- α-cristobalite SiO2(101) surface with 4.9 single silanol groups per nm², band of the O-H stretch of weakly hydrogen-bonded OH bonded to Si (the higher in wavenumber of 2 such; 2 modes per cell) at the reacting site before the step O-H* + Ru(EtCp)(dmpd) → O-Ru(dmpd)* + EtCpH (dmpd = 2,4-dimethylpentadienyl), simulation cell of 1.6 nm²: r²SCAN+rVV10 (remark: such values missed their lab check in r2SCAN+rVV10; rough for a hydrogen-bonded group) anharmonic wavenumber estimated from a Morse potential 3582 cm^-1
- MgZn7Se8 (space group F-43m), Pd on Zn's site, an ordered alloy, on the 4b site with 4 Se neighbours at a mean 2.47 Å: r²SCAN with HSE06 band edges max. stable charge state q 1 e, minimum stable charge state -1 e
- Mo3Al (space group #223), vacancy-mediated migration of antimony, from substitutional Sb on the Mo sublattice plus an Mo vacancy, the most stable pair having Sb on an Al site: PBEsol on r²SCAN geometries (remark: not checked against measurements; the host rearranges differently round the pair and the lone vacancy) vacancy–solute binding energy, positive for attraction 1.74 eV
- amorphous 1:3:6 indium-gallium-zinc oxide, Zn atom (bonded to 4 O; 2.64 Å from the defect) at interstitial H (charge -1; as a hydroxyl; nearest metals Zn at 2.4 Å, Ga at 2.4 Å, Zn at 2.5 Å, Zn at 2.6 Å and Ga at 2.6 Å): LAK on r²SCAN geometries (remark: such values missed their lab check; a learned potential made the glass; metals trap two of the electrons, and in HSE06 such forms are almost never as stable as charge +1; includes a lasting rearrangement of the glass; the sign means little, as η is near 1) zinc-67 quadrupolar coupling C_Q -23.5 MHz
- gaseous Cr(CO)4(PF3), name: tetracarbonyl(trifluorophosphine)chromium: r²SCAN-D4//ωB97X-D3(BJ) (remark: not checked against measurements; a ground state's spin is unsure) IP_ad 8.31 eV
- hydroxylated (010) surface of β-Ga2O3 with OH densities of 5.8 nm⁻² (terminal) and 5.8 nm⁻² (bridging), O atom (in HOZn; bonded to H and Zn, and to Ga of the surface; accepting an H bond from O) of the adsorbed product of the step O-ZnEt* + H2O → O-Zn(OH)* + C2H6 (earlier: ZnEt2 binds at O-H and loses Et as C2H6), adsorbate coverage of 0.73 per nm²: HSE06 ΔSCF on r²SCAN+rVV10 geometries (remark: its lab check passed, but had no case like this; the product may have lower forms) O 1s binding energy (referenced to the vacuum level of the adsorbate-free surface, calibrated to one measured line) 537.33 eV, binding energy offset of the oxygen 1s photoemission peak from the substrate's own peak 1.58 eV
- Al(C2H5)3* → Al(C2H5)2* + C2H5* step on a mixed Al/Ni-terminated NiAl(110) slab carrying 2.4 co-adsorbed acac per nm², 1.64 nm² cell, acac: acetylacetonate: harmonic transition-state theory on rev-vdW-DF2 (remark: this method missed its lab check on clean surfaces' barriers; may be too fast, as any rise to the separated fragments isn't counted) 200 °C forward rate constant, log10(k/s⁻¹) 1.7, 300 °C forward rate constant, log10(k/s⁻¹) 3.4, 400 °C forward rate constant, log10(k/s⁻¹) 4.7, log10(reaction probability per collision from the gas) at 300 °C, site blocking by the layer ignored -10.0
- gas-phase reaction Ru(cod)(CO)2 + SiH2Cl2 → RuH(SiHCl2)(cod)(CO)2, cod: 1,5-cyclooctadiene: transition-state theory with Eckart tunneling on ωB97M-V//ωB97X-D3(BJ) (remark: this method missed its lab check on rates; overstated, as the saddle lies below the reactants; may be far slower at low pressure) log10(k∞/k_coll) at 100 °C -3.9, log10(k∞/k_coll) at 200 °C -4.4, log10(k∞/k_coll) at 300 °C -4.7, log10(k∞/k_coll) at 400 °C -4.9
- hexagonal BN, magnesium-magnesium pair (Mg_B–Mg_B), at the measured lattice, charge -1, spin 1/2, about C1 symmetry, nucleus: B with 3 N at 1.38 to 1.46 Å, 1.38 Å from the atom with the most spin: r²SCAN on HSE06 geometries (remark: this charge is never the stable one; in a test radical the isotropic part was over 25% off the all-electron value) isotropic component of the boron-11 hyperfine interaction -33.0 MHz, ¹¹B anisotropic hyperfine constant b (A∥ = a + 2b) 4.73 MHz
- ordered Hf0.5Zr0.5O2 (space group #7), antimony substituting for hafnium (Sb_Hf), total magnetic moment 1 μB for q = -2 and 0 μB for q = -3, metastable configuration at q = -3: r2SCAN meta-GGA (remark: one charge is never the lowest (negative U); the same atoms are lower as another defect; from an extrapolated curve; such values missed their lab check) reorganization energy in charge state -3, from the optimized geometry of charge state -2 1.32 eV, Huang–Rhys factor S for relaxation in charge state -3 from the geometry of charge state -2 53
- the aqueous oxidation of the Si-H bond of Si(SiH3)F2-H (a cluster model of silicon) by H2O2 with F⁻, 3 further explicit waters, etchant at 1 mol/L, its parts already together, multistep oxidation: ωB97M-V/C-PCM//B3LYP-D4 (remark: this method missed its lab check) Gibbs free energy of the reactant complex relative to the separated reactants at 25 °C 13.6 kJ mol⁻¹, ΔG‡(TS1) vs. separated reactants (Si–O formation + H transfer, 25 °C) 29.6 kJ mol⁻¹, ΔG of the adduct intermediate with respect to the separate reactants at 25 °C 1.2 kJ mol⁻¹, Gibbs energy of the second transition state relative to the separated reactants (Si-F forms, H-O forms, Si-H breaks, O-O breaks and H transfer, 25 °C) 60.7 kJ/mol, G(product complex) − G(separated reactants) at 25 °C -476.9 kJ mol⁻¹
- Gd on the Zr sublattice at the 180° domain boundary on (100) in polar orthorhombic ZrO2 (Pca2_1, No. 29), tetragonal order retained and polar layers in registry across the DW, defect charge -1, site (0, 0, 0) of the nonpolar reference cell, 1 defect/51 Å² of DW: r²SCAN+rVV10 (remark: not checked against measurements; the fixed cell favours places midway through a step; uncorrected for its images' field, which can attract the wall) defect binding energy at the domain wall, where positive values favor binding 0.081 eV
- Ru (space group P63/mmc), C-P pair (interstitial C and P on Ru's site), 96-site supercell, 1.71 Å apart, sharing no host neighbours, C beside 3 Ru: r2SCAN meta-GGA relaxation volume difference ΔΩ_rel (pair minus sum of isolated defects) 0.7 Å^3, maximum host-atom displacement 0.09 Å, Bader charge on C -1.16 e, shortest C-Ru interatomic distance 1.97 Å, Bader charge on P 0.64 e, shortest P-Ru interatomic distance 2.26 Å
- a-In-Ga-O (cation ratio In:Ga = 2:1), O atom (bonded to 4 In; 3.96 Å from the defect) at interstitial H (charge +1; as a hydroxyl; nearest metals In at 2.5 Å, In at 2.6 Å, In at 2.7 Å, In at 2.7 Å and Ga at 3.2 Å): LAK on r²SCAN geometries (remark: such values missed their lab check; a learned potential made the glass) ¹⁷O C_Q -2.63 MHz
- the aqueous cleavage of the Si-O bond of SiF3-OHf(OH)3 (a cluster model of a silicate of Hf) by H3PO4, 3 further explicit waters, etchant at 1 mol/L, associative path: PBE0-D3(BJ)/SMD//B3LYP-D4 (remark: this method missed its lab check; includes the metal's uptake of water; the metal may hold too few waters; forms with a further bridge, which can be much lower, were left out) Gibbs free energy of the reactant complex relative to the separated reactants at 25 °C -50.9 kJ mol⁻¹, free energy of the Si–O bond-forming transition state TS1 relative to the isolated reactants at 25 °C -18.7 kJ mol⁻¹, Gibbs free energy at 25 °C of adduct intermediate Int1 referenced to the infinitely separated reactants -47.5 kJ mol⁻¹, TS2 free energy referenced to the free reactants (H-transfer step, T = 25 °C) -9.6 kJ mol⁻¹, G(INT2, adduct) − G(separated reactants) at 25 °C -23.8 kJ mol⁻¹, ΔG‡ for Si-O bond cleavage via TS3 measured from the separated reactants at 25 °C 8.5 kJ mol⁻¹
- clean RuAl(110), ordered monolayer of the alkyne C14H26 (R-C≡CH → RCC* + ½ H2, R = dodecyl), packing density 3.19 molecules/nm², 2 per supercell: BEEF-vdW on rev-vdW-DF2 geometries (remark: not checked against measurements; r2SCAN+rVV10's magnetism here may be an artefact) energy of reaction per attached molecule starting from the unfunctionalised substrate and the gas (negative if downhill) -2.34 eV, substrate workfunction (WF) before SAM deposition 4.91 eV
- a 3-atom Nb cluster on bare TaC(100), lowest form found, unreacted with the surface: RPBE (remark: the same calculation in r2SCAN+rVV10 missed its lab check) binding energy per atom relative to isolated adatoms (positive = bound) 1.06 eV, single-atom removal energy, referenced to an isolated adatom on the surface 1.19 eV, formation energy per atom relative to the bulk metal 1.36 eV, mean adsorption energy per atom relative to free atoms (positive = exothermic) 5.02 eV
- CH3CH(CH3)OH adsorbed on Mo(110) already carrying 2.9 (CH3)3CN adsorbates per square nanometre, A = 1.75 nm²: rev-vdW-DF2 shortest O-Mo distance (adsorbate O, surface Mo) 2.34 Å, r(C–C) within the adsorbate 1.52 Å, d(C–O) in the adsorbate 1.47 Å
- reaction Co(CH3CH(CH3)NCHCNCH(CH3)CH3)* → Co* + CH3CH(CH3)NCHCNCH(CH3)CH3* on Co/Si-terminated CoSi(100) precovered with 12.8 Si per nm², A = 1.56 nm²: r²SCAN+rVV10//rev-vdW-DF2 (remark: the same calculation in rev-vdW-DF2 missed its lab check on clean surfaces' barriers; the surface itself rearranges; the layer rearranges into a higher form than its reference, and a lower one may exist; the path may rise further; only an estimate, as no saddle converged; the slab's lower magnetic state isn't used) reverse barrier height, Eb,rev, from products at infinite separation on the surface 1.33 eV
- the reaction Si2Cl6* → 2 SiCl3* on Si-terminated IrSi(011) (axes b < a < c) precovered with 7.6 Si per nm², 1.57 nm² cell: optB88-vdW//rev-vdW-DF2 (remark: the same calculation in rev-vdW-DF2 missed its lab check on clean surfaces' barriers; only an estimate, as no saddle converged; the clean surface's value is doubtful; it binds differently on the clean surface) coverage-induced shift of the transition-state energy from its clean-surface value, both relative to the gas phase 0.11 eV
- near-interface Si-O bond in HfO2/SiO2 on Si0.75Ge0.25(001) strained to the Si lattice, 0.5 Å into the amorphous SiO2 from interface 1, the upper (001) face of Si0.75Ge0.25 against SiO2, total charge 0, reaction: Si-O + HCl → Si-Cl + H-O: r²SCAN + transition-state theory with a kT/h prefactor (remark: one path at one site in one model; not checked against measurements) base-10 logarithm of the zero-point-corrected forward rate in s⁻¹ at 125 °C 3.3, base-10 logarithm of the zero-point-corrected forward rate in s⁻¹ at 400 °C 7.5, zero-point-corrected log10 of the reverse reaction rate in s⁻¹ at 125 °C 5.2, zero-point-corrected log10 of the reverse reaction rate in s⁻¹ at 400 °C 8.6
- film of SiO2 on (001) Si0.75Ge0.25 fully strained to Si, Si atom (bonded to 3 Si at 2.32 to 2.36 Å and 1 Ge at 2.41 Å; 3.8 Å from the defect's centre; 7.7 Å into the Si0.75Ge0.25 from the interface) at a Ge vacancy (charge -2; 7.7 Å into the Si0.75Ge0.25 from the interface) in a stack: r²SCAN ΔSCF on HSE06 geometries (remark: atoms' shifts narrowly missed their lab check; one small model of the interface; the alloy is an ordered stand-in; the frozen core made Si's shifts 12% too large in test molecules) ΔEB(Si 2p) relative to the same atom in the defect-free system -0.77 eV
- monoclinic HfO2(001) on amorphous SiO2, added F atom (bonded to 2 Hf at 2.06 to 2.08 Å with an angle of 149°; 0.8 Å into the monoclinic HfO2 from the interface) at an O vacancy with added 2 F (charge -2; 0.2 Å into the amorphous SiO2 from the interface) in a stack: r²SCAN ΔSCF on HSE06 geometries (remark: atoms' shifts narrowly missed their lab check; one small model of the interface; atoms move off their sites) core-level F 1s binding energy (from the valence band maximum of monoclinic HfO2, calibrated to one measured line) 682.45 eV
- gas-phase dissociation SeH(NEt2) → SeH + NEt2: PBE0-D3(BJ)//ωB97X-D3(BJ) (remark: not checked against measurements) BDE at 0 K 1.93 eV